First-principles data

With RPBE//rev-vdW-DF2, we obtain for CHCHCHC adsorbed on Ni/Si-terminated NiSi(010) (axes b < a < c) (remark: the same calculation in rev-vdW-DF2 missed its lab check; the surface itself rearranges) an energy of formation from CH4(g) and H2(g) of 5.15 eV.

Calculations on gaseous Pt(O2CH)2 (name: bis(formato)platinum) with PBE0-D3(BJ)//ωB97X-D3(BJ) (remark: not checked against measurements) yield an ionisation energy (vertical) of 9.42 eV, an IE_ad of 9.25 eV, a VEA of 0.28 eV, an AEA (anion rearranges) of 1.86 eV and a vertical detachment energy of the isomerized anion of 3.68 eV.

With PBEsol ΔSCF on HSE06 geometries, we obtain for an O atom (bonded to 1 H at 0.98 Å and 2 Al at 1.82 to 1.91 Å; bonded to the added H; 1.8 Å into the amorphous Al2O3 from the interface) at an O vacancy with added 2 H (charge +4; 1.6 Å into the amorphous Al2O3 from the interface) in a stack of amorphous Al2O3 on amorphous InGaZn4O7 (remark: atoms' shifts narrowly missed their lab check; one small model of the interface; includes a wider rearrangement of the stack; atoms move off their sites; the passivant doesn't stay bonded at the defect; includes this model's interface dipole) an O 1s binding energy shift relative to the average inside the defect-free amorphous InGaZn4O7 of 3.41 eV, an initial-state contribution to the O 1s core-level shift relative to the mean line position inside defect-free amorphous InGaZn4O7 of 1.84 eV and a final-state contribution to the O 1s core-level shift relative to the mean line inside defect-free amorphous InGaZn4O7 of 1.57 eV.

Calculations on SrSnO3 adopting a defect-pyrochlore lattice (stress-free) with HSE06 on r2SCAN+rVV10 geometries (remark: not checked against measurements; the defect-pyrochlore cell's phonons weren't tested) yield an energy difference ΔE relative to the perovskite structure of 1288.8 meV per formula unit.

Calculations on the reaction O-H* + RuCpEt(CO)2 → O-RuEt(CO)2* + CpH (RuCpEt(CO)2 = dicarbonyl(cyclopentadienyl)(ethyl)ruthenium) at a full inhibitor layer of (dimethylamino)trimethylsilane (bound by SiMe3(NMe2) + H* → SiC3H9* + C2H7N; 2.8 per nm²) on amorphous SiO2 surface bearing 4.1 OH groups per nm² (1.45 nm² cell, gas at 10 Pa) with transition-state theory on ωB97M-V//r2SCAN+rVV10 (remark: not checked against measurements; a higher saddle may lie on the way; an unconfirmed saddle; one patch of a glass that a learned potential made; the separated products may be too high; the slab has a lower form; with estimated vibrations) yield a log10 of the net rate per site in s⁻¹ at 150 °C, for this reaction in the absence of competing ones of -31.1, a log10 of the net rate per site in s⁻¹ at 250 °C, for this reaction in the absence of competing ones of -25.5 and a log10 of the net rate per site in s⁻¹ at 350 °C, for this reaction in the absence of competing ones of -21.7.

Calculations on wz-GaN:Be,Sn with 25% Be and 25% Sn as percentages of all cation sites (stress-free, one quasi-random Ga24Be12Sn12N48 cell) with r2SCAN+rVV10 yield a mean in-plane Born effective charge of Ga (plane normal to c) of 2.65 e, an average cc component of the Born effective charge tensor of Ga of 2.75 e, a mean in-plane Born effective charge of Be (plane normal to c) of 1.87 e, an average cc component of the Born effective charge tensor of Be of 1.93 e, a mean in-plane Born effective charge of Sn (plane normal to c) of 3.25 e and an average cc component of the Born effective charge tensor of Sn of 3.69 e.

With rev-vdW-DF2, we obtain for CHCHCHC adsorbed on Mo(110) a shortest C-Mo distance (adsorbate C, surface Mo) of 2.06 angstrom, a shortest H-Mo distance (adsorbate H, surface Mo) of 2.09 angstrom, a longest C-C bond length in the adsorbate of 1.44 angstrom and a d_max(C-H) within the adsorbate of 1.14 angstrom.

With r2SCAN with HSE06 band edges + a hydrogenic model with r2SCAN's band mass, we obtain for a substitutional N impurity at the C site (N_C) in zincblende SiC (in the growth that favours it most, with chemical potentials relative to the elements of -2.23 eV for N and -0.59 eV for C) (remark: not checked against measurements) a formation energy E_f of the defect with charge 0 for a Fermi level at the top of the valence band of 0.94 eV.

With DFT (r2SCAN), we obtain for an O atom (bonded to 2 Ga and 1 Zn; 2.52 Å from the defect) at interstitial H (charge -1; as H on metal; nearest metals Ga at 1.7 Å, Zn at 1.7 Å, Ga at 2.5 Å, Zn at 2.7 Å and Ga at 3.0 Å) in In-Ga-Zn oxide (amorphous, 1:2:1 metal atomic ratio) (remark: such values missed their lab check; a learned potential made the glass; usually not the lowest form at this charge; includes a lasting rearrangement of the glass) a nuclear quadrupole coupling constant C_Q of ¹⁷O of 4.67 MHz and a ηQ of 0.59.

Calculations on Hf on Ni's site in NiSi2 (space group Fm-3m) with RPBE (remark: not checked against measurements) yield a V_rel of 22.8 Å³, a rate of change of formation energy with (001) in-plane biaxial tensile strain of -114 meV/% and a strain coefficient of the formation energy for uniaxial stress along [100], tension positive of -33 meV/%.

With DD-r2SCAN, we obtain for Tc on Ga's site in wurtzite GaN (space group P63mc) (in its lowest form at each charge) (remark: not checked against measurements) an algebraically smallest eigenvalue of Pij, the elastic dipole tensor, in the 0 charge state (positive if the crystal expands) of 3.1 eV, a P2 (q = 0), elastic dipole tensor eigenvalue with P1 ≤ P2 ≤ P3 (positive for expansion) of 6.1 eV and a maximum eigenvalue of the elastic dipole tensor Pij for q = 0 (positive = expansive) of 6.1 eV.

Calculations on a B substitutional paired with a Zn substitutional (B_Si–Zn_Si) in diamond cubic Si (charge 0, spin 1/2, about Cs symmetry, nucleus: Si with 4 Si at 2.35 to 2.36 Å, 3.79 Å from the atom with the most spin, mean of 2 alike) with DD-PBE0 on HSE06 geometries (remark: the ground state is unsure; probably depends on the cell's size; the isotropic part lacks core polarization) yield a ²⁹Si isotropic hf coupling (Axx + Ayy + Azz)/3 of -4.41 MHz and a ²⁹Si anisotropic hyperfine parameter b (with A∥ = a + 2b) of -2.50 MHz.